Calculated properties

Q: What does r²SCAN give for intermetallic ScPd$_{12}$Sn$_3$ (space group #123)?
A: The Drude plasma energy ħΩ_p is 2.41 eV, the √⟨v_F²⟩ is 4.72 ×10⁵ m/s, the resistivity–mean free path product (ρλ) is 42.7 ×10⁻¹⁶ Ω m², the minimum plasma frequency is 1.90 eV, the highest plasma frequency ω$_p$ in any direction is 2.63 eV and the ρλ product along the best axis is 36.4 ×10⁻¹⁶ Ω m².

Task: estimate the r2SCAN+U+rVV10 result for C$_2$H$_{14}$F$_4$N$_2$O$_2$V (space group #2).
Answer: average Bader charge of N -1.16 e, average Bader charge of H 0.34 e, average Bader charge of V 2.22 e, average Bader charge of C 0.28 e, average Bader charge of O -1.08 e and average Bader charge of F -0.77 e

Q: What does r²SCAN give for the lithium rhenium oxide Li$_5$ReO$_5$ (space group #12)?
A: The rhenium 5d occupation number per atom is 4.4, the centroid of the occupied Re 5d PDOS (E$_{VBM}$ = 0) is -5.06 eV, the oxygen 2p occupation number per atom is 5.2 and the centroid of the occupied O 2p PDOS (E$_{VBM}$ = 0) is -4.63 eV.

Task: estimate the r²SCAN result for BaPt$_2$GeBi (space group #11).
Answer: Fermi-level DOS including spin-orbit effects 0.34 per eV per atom